Calculated properties

According to ωB97M-V/SMD//B3LYP-D4 with no outer waters, the [MoOF2(OH)(H2O)2] species in an aqueous medium (distorted octahedral geometry, doublet spin state) (remark: a structure keeps a stray imaginary mode) has an unpaired spin population on the Mo atom of 0.95.
At the ωB97M-V/SMD//B3LYP-D4 with no outer waters level, aqueous [MoOCl2(OH)(H2O)2] (distorted octahedral, doublet) shows an unpaired spin population on the Mo atom of 0.98.